Q: What does r2SCAN with HSE06 band edges give for Sb replacing Ge (SbGe) in ordered Ge$_{0.5}$Si$_{0.5}$S$_{2}$ (space group #82)?
A: The ZPL (h⁺ capture at q = 0) is 1.82 eV, the reorganization energy for hole capture by the q = 0 defect is 0.73 eV, the mean phonon energy ħω for hole capture at q = 0 is 28 meV, the lower bound on the HR factor for hole capture at charge 0 is 26.3, the crossing-point barrier for nonradiative multiphonon hole capture by the center in charge state 0 is 0.40 eV and the PL band maximum ħω_max for radiative capture of a VBM hole in charge state 0 is 1.09 eV.

Task: estimate the r2SCAN with HSE06 band edges result for Ga replacing Y (GaY) in cubic yttrium oxide (crystallographic site 8a located at 0, 0, 0).
Answer: (+/0) defect level above the top of the valence band 0.91 eV, (+/0) defect level below the bottom of the conduction band 4.74 eV, (0/2-) defect level above the top of the valence band 4.68 eV and (0/2-) defect level below the bottom of the conduction band 0.97 eV

Task: estimate the DFT (r2SCAN) result for quadruple perovskite CaCu$_{3}$Mn$_{4}$O$_{12}$ (space group #204).
Answer: saturation magnetization 0.57 T

Q: What does r2SCAN+rVV10 with HSE06 band edges give for Se on Te's site in pyrite-type MgTe2 (space group Pa-3) (in the growth that favours it most)?
A: The ΔH$_{f}$ (E$_{F}$ = E$_{VBM}$ + E$_{g}$/2) is 0.47 eV.

Task: estimate the hybrid DFT (HSE06) result for Br$_{\mathrm{i}}$ diffusion in boron nitride (space group #216) (zinc-blende, q=-1).
Answer: migration energy (E$_{m}$) for three-dimensional transport 4.22 eV

Task: estimate the DFT (r2SCAN) result for nickel antimony sulfide(210) surface (space group #198) (2 S termination above Ni).
Answer: surface energy γ 0.69 J/m^2

Task: estimate the hybrid DFT (HSE06) result for H in an interstitial position (H$_{\mathrm{i}}$) in AgCuAl$_{2}$O$_{4}$ (space group #187).
Answer: (+/0) defect level above the top of the valence band 0.75 eV, (+/0) defect level below the bottom of the conduction band 1.59 eV, (0/-) defect level above the top of the valence band 1.89 eV and (0/-) defect level below the bottom of the conduction band 0.45 eV

Q: What does DFT (r2SCAN) give for a self-trapped electron in BaMgO2 (space group Cmcm) (remark: no self-trapped carrier was found)?
A: The self-trapping energy is 0.00 eV.

Q: What does r2SCAN with HSE06 band edges give for the Sn vacancy (VSn) in Zn$_{2}$SnSiN$_{4}$ (space group #31)?
A: The (3+/2+) defect level above the top of the valence band is 0.74 eV, the (3+/2+) defect level below the bottom of the conduction band is 1.81 eV, the (-/2-) defect level above the top of the valence band is 1.67 eV and the (-/2-) defect level below the bottom of the conduction band is 0.88 eV.

Q: What does DFT (r2SCAN) give for Bi$_{2}$NiO$_{6}$(001) surface (space group #136) (half a plane of NiO$_{2}$ termination above BiO$_{2}$)?
A: The work function is 6.89 eV.

Q: What does DFT (r2SCAN) give for rubidium hexafluorosilicate(111) surface (space group #225) (Rb termination above 3 F)?
A: The surface energy γ is 0.14 J/m^2.

Q: What does DFT (r2SCAN) give for HfNiGa(10$\bar{1}$0) surface (space group #189) (half a plane of HfNiGa termination above Ga)?
A: The average surface energy of the two slab faces is 2.31 J/m^2 and the mean direction-averaged surface stress (tensile positive) is 1.5 N/m.

Task: estimate the DFT (r2SCAN) result for Mg$_{2}$HgCdS$_{4}$(110) surface (space group #121) (HgCdS$_{2}$ termination above Mg$_{2}$S$_{2}$, from the bulk band edges).
Answer: electron affinity (EA) 4.64 eV

Task: estimate the DFT (r2SCAN) result for a neutral N vacancy in GaAl3N4 (space group Pmn21) (site 4b at 0.24 0.66 0.38, N-rich).
Answer: unrelaxed E$_{form}$ 5.95 eV and ΔM$_{tot}$ 1 μB

Q: What does DFT (r2SCAN) give for La$_{6}$Co$_{13}$Sn(103) surface (space group #140) (Co termination above Co, Co, Co, La, Co, 2 Co, La, LaCo, Sn, LaCo, La, 2 Co, Co, La, Co, Co, Co, Co, Co, La and 3 Co)?
A: The work function is 3.20 eV.

Q: What does r2SCAN+U give for the (0001) surface of ilmenite-type MnGeO3 (space group R-3) (ending in Mn over 3 O)?
A: The local magnetic moment of the topmost Mn atoms is 3.95 μB.